Formula & Space group & Case & measured & Functional & Result \\
\hline
monoclinic Cu$_2$InS$_2$Se$_2$Tl & C2 & 1/1 superlattice & - & PBE & density 5.735 g/cm³; mean distance to the nearest neighbour 2.420 Å; lattice constant a 8.134 Å; lattice constant b 11.65 Å; lattice constant c 5.759 Å; β of the conventional cell 134.8 ° \\
monoclinic Se$_8$Sn$_2$WZr & C2/m & - & - & r2SCAN & density 5.931 g/cm³; mean distance to the nearest neighbour 2.615 Å; lattice constant a 13.25 Å; lattice constant b 7.782 Å; lattice constant c 7.427 Å; β of the conventional cell 123.2 ° \\
monoclinic Cd$_3$S$_2$SeTeZn & Pm & 2/2 superlattice & - & PBE & density 5.032 g/cm³; mean distance to the nearest neighbour 2.523 Å; lattice constant a 7.403 Å; lattice constant b 4.283 Å; lattice constant c 14.22 Å; β of the conventional cell 99.79 ° \\
CdHgZn2Te4 & P3m1 & 1 + 1 superlattice & - & PBEsol & density 6.359 g/cm³; mean distance to the nearest neighbour 2.683 Å; lattice constant a 4.431 Å; lattice constant c 14.66 Å; mean distance from Cd to its 4 nearest neighbours 2.784 Å; mean distance from Hg to its 4 nearest neighbours 2.789 Å \\
trigonal GeS$_3$SeSn & P3m1 & 1/1 superlattice & - & PBE+D3(BJ) & density 4.685 g/cm³; mean distance to the nearest neighbour 2.534 Å; lattice constant a 3.581 Å; lattice constant c 11.70 Å; mean distance from Sn to its 6 nearest neighbours 2.615 Å; mean distance from Ge to its 6 nearest neighbours 2.471 Å \\
trigonal ordered Zr$_{0.5}$Ti$_{0.5}$N & P-3m1 & 4/4 superlattice & - & PBE & density 6.359 g/cm³; mean distance to the nearest neighbour 2.213 Å; lattice constant a 3.076 Å; lattice constant c 21.30 Å; mean distance from Zr to its 6 nearest neighbours 2.260 Å; mean distance from Ti to its 6 nearest neighbours 2.180 Å \\
Ga2SbAs & P-4m2 & 2 + 2 superlattice & - & PBE & density 5.208 g/cm³; mean distance to the nearest neighbour 2.577 Å; lattice constant a 4.235 Å; lattice constant c 11.95 Å; mean distance from As to its 4 nearest neighbours 2.533 Å; mean distance from Sb to its 4 nearest neighbours 2.653 Å \\
orthorhombic S$_2$Se$_2$SnZr & Cmm2 & 4/4 superlattice & - & PBEsol & density 4.857 g/cm³; mean distance to the nearest neighbour 2.552 Å; lattice constant a 8.710 Å; lattice constant b 8.835 Å; lattice constant c 15.35 Å; mean distance from S to its 3 nearest neighbours 2.560 Å \\
tetragonal LaNaO$_6$SnTi & P4mm & 1/1 superlattice & - & PBEsol & density 5.681 g/cm³; mean distance to the nearest neighbour 2.098 Å; lattice constant a 3.936 Å; lattice constant c 8.010 Å; mean distance from Ti to its 6 nearest neighbours 1.955 Å; mean distance from Sn to its 6 nearest neighbours 2.034 Å \\
trigonal Au$_3$BrPRb & P3m1 & - & - & PBEsol & density 7.722 g/cm³; mean distance to the nearest neighbour 2.562 Å; lattice constant a 5.862 Å; lattice constant c 5.689 Å; mean distance from Br to its 3 nearest neighbours 2.695 Å \\
ideal β-cristobalite GeO$_2$ & - & - & GeO2 (tetragonal, P42/mnm): density = 6.239 g/cm³ (298 K) & r2SCAN & density 2.788 g/cm³; mean distance to the nearest neighbour 1.717 Å; lattice constant a 7.929 Å; mean distance from Ge to its 4 nearest neighbours 1.717 Å \\
MoCrAlC & P63mc & - & - & LDA & density 6.602 g/cm³; mean distance to the nearest neighbour 2.151 Å; lattice constant a 2.899 Å; lattice constant c 12.92 Å; mean distance from Mo to its 3 nearest neighbours 2.091 Å \\